Simulation summary

chalcopyrite ZnSiAs2
functional: HSEsol
net magnetic moment μ: 0.00 μB/atom

InAs3O9 [#2]
functional: r2SCAN
net magnetic moment μ: 0.00 μB/atom